Computed values

Compound; Symmetry; System; Theory; Remark; Formation energy [eV]
Ca2RuPt3Si4; P-4m2; neutral Pt vacancy (4-fold site), 40-atom supercell, referenced to the pure elements; PET-MAD-S 1.6 (machine-learned potential); -; 3.19
Y3Cu2Ga7; R-3m; neutral B at an interstitial site, 48-atom supercell, referenced to the pure elements; PET-OMAD-S (machine-learned potential); -; 1.83
Mg2AlBiO6; R3; neutral O vacancy (site 2 of 2), 40-atom supercell, referenced to the pure elements; r2SCAN+rVV10; -; 2.11
TiMo3S5Se3; Cm; neutral S on the Mo site (site 2 of 3), 24-atom supercell, referenced to the pure elements; PET-OMat-S (machine-learned potential); doubtful: it includes the strain energy of another functional's geometry; 5.77
Mg3ZnO4; C2/c; neutral O vacancy (next to 4 Mg and 2 Zn), 32-atom cell, from the pure elements; r2SCAN+D4; doubtful: it includes the strain energy of another functional's geometry; 6.14
Pd2AuZn; P4/mmm; neutral Pd-on-Zn antisite, 32-atom cell, from the pure elements; GGA-PBEsol; -; 1.34
Pt2Ni3Sn4; P3m1; neutral Ni on the Pt site (8-fold site), 36-atom supercell, referenced to the pure elements; GGA-PBEsol; -; 0.89
MgCd2ZnSe4; P-42m; neutral Mg vacancy, 32-atom cell, from the pure elements; PET-OMat-S+D3(BJ) (machine-learned potential); -; 4.45
ScNiSi3; Cmmm; neutral Sc interstitial, 50-atom cell, from the pure elements; PET-MAD-S 1.6 (machine-learned potential); -; 1.00
Ti8C5O3; R-3m; neutral Ti vacancy (next to 4 C and 2 O), 32-atom supercell, referenced to the pure elements; SevenNet-l3i5 (machine-learned potential); -; 3.92
MgLa2Cu3Zn4; P-4m2; neutral Cu vacancy (5-fold site), 30-atom supercell, referenced to the pure elements; MACE-MPA-0 (machine-learned potential); -; 0.70
Sn2Pt2S7Te; Cm; neutral S vacancy (site 3 of 5), 24-atom supercell, referenced to the pure elements; GGA-PBEsol; -; 1.62
tantalum diarsenide; C2/m; neutral As vacancy (6-fold site), supercell of 36 atoms, under tantalum-rich conditions; HSE06 hybrid DFT; doubtful: it includes the strain energy of another functional's geometry; 2.27
Sr2Bi2O2Te3; C2/m; neutral Te vacancy (4-fold site), 27-atom supercell, referenced to the pure elements; GGA-PBEsol; -; 1.66
Ir4Rh; R-3m; neutral O at an interstitial site, supercell of 35 atoms, under rhodium-rich conditions; r2SCAN meta-GGA; -; 1.57
Nb4AgSnC2; P-6m2; neutral Sn interstitial, 32-atom cell, from the pure elements; r2SCAN meta-GGA; -; 0.04
ScNi2Au; P4/mmm; neutral Sc vacancy, 32-atom supercell, referenced to the pure elements; GGA-PBEsol; -; 3.57
LiCNS; Pnma; neutral C on the S site, 32-atom supercell, referenced to the pure elements; GGA-PBEsol; -; 4.72
In2Ga6N7As; P3m1; neutral N vacancy (site 4 of 7), 48-atom supercell, referenced to the pure elements; N12; doubtful: it includes the strain energy of another functional's geometry; 2.54
YIn6GaN8; P-42m; neutral Y on the In site (site 2 of 3), 32-atom supercell, referenced to the pure elements; HSE06 hybrid DFT; doubtful: it includes the strain energy of another functional's geometry; -2.99
Mg3Pd12Al; P4/mmm; neutral Al on the Mg site (site 2 of 2), 32-atom supercell, referenced to the pure elements; GGA-PBEsol; -; -0.73
MgRuNiGa; F-43m; neutral Ni-on-Ru antisite, 32-atom cell, from the pure elements; HSE06 hybrid DFT; doubtful: it includes the strain energy of another functional's geometry; -0.55
Sc3Ni4Ge4; Immm; neutral Ni on the Ge site (9-fold site), 33-atom supercell, referenced to the pure elements; PET-OMat-S (machine-learned potential); -; 1.46
Sc2AuGa3; P3m1; neutral Au vacancy, 36-atom supercell, referenced to the pure elements; r2SCAN+SOC; doubtful: it includes the strain energy of another functional's geometry; 2.65